DFT results

[DFT-PBEsol] In4PAs2Sb (Cm), -1.5% biaxial strain in the (001) plane: cell volume per atom = 28.3 Å^3/atom
[DFT-PBE] K-Ag-Au-Bi compound K4AgAuBi2 (C2/m), +1% isotropic strain within the (100) plane: cell volume per atom = 37.1 Å^3/atom
[DFT-PBEsol] TaSiC2 (R3m): cell volume per atom = 12.2 Å^3/atom
[DFT-PBEsol] GdB12 (gadolinium boride) (Fm-3m), uniaxial strain ε = -1% along [110]: cell volume per atom = 8.0 Å^3/atom
[PET-OMat-S (machine-learned potential)] PrNi2Sb2 (praseodymium nickel antimonide) (I4/mmm) (remark: not the ground state): cell volume per atom = 20.5 Å^3/atom
[PET-MAD-S 1.6 (machine-learned potential)] MnVP2 (Pmn21), -3% uniaxial strain along [100]: cell volume per atom = 11.9 Å^3/atom
[DFT-r2SCAN] ordered Ba0.5Ca0.5NbO3 (P4/mmm): cell volume per atom = 13.3 Å^3/atom
[r2SCAN+rVV10] SnMoS4 (tin molybdenum sulfide) (P-6m2): cell volume per atom = 20.2 Å^3/atom
[DFT-r2SCAN] NiW (P4/mmm): cell volume per atom = 13.0 Å^3/atom
[PET-OMat-S (machine-learned potential)] ordered Cd0.5Zn0.5O (R3m), +1% isotropic strain within the (0001) plane: cell volume per atom = 14.8 Å^3/atom
[MACE-MPA-0 (machine-learned potential)] B2 AlPd (Pm-3m), +1% isotropic strain within the (110) plane: cell volume per atom = 14.5 Å^3/atom
[PET-OMat-S (machine-learned potential)] Hf-V-Mn compound HfVMn (Imma): cell volume per atom = 15.2 Å^3/atom
[DFT-PBE] Li4NCl (R-3m): cell volume per atom = 12.8 Å^3/atom
[DFT-PBE] TiRuNiSi2 (titanium ruthenium nickel silicide) (I-4m2): cell volume per atom = 14.1 Å^3/atom
[GFN1-xTB (tight binding)] Ge3C (Cm): cell volume per atom = 18.3 Å^3/atom
[r2SCAN+D3(BJ)-ATM] Ga4Al2P3As3 (P1), uniaxial strain ε = -3% along [010]: cell volume per atom = 21.0 Å^3/atom